Calculated properties

amorphous oxide with a metal composition of In:Ga:Zn = 5:1:3, O atom (bonded to 2 In and 2 Zn; to 3 In and 2 Zn without the defect; 3.25 Å from the defect) at interstitial H (charge +1; as a hydroxyl; nearest metals Ga at 2.3 Å, In at 2.5 Å, Ga at 2.8 Å, In at 2.9 Å and Zn at 3.0 Å) by HSE06 on r²SCAN geometries (remark: such values missed their lab check; a learned potential made the glass; includes a lasting rearrangement of the glass; the sign means little, as η is near 1) -> ¹⁷O NMR quadrupolar coupling parameter C_Q -1.87 MHz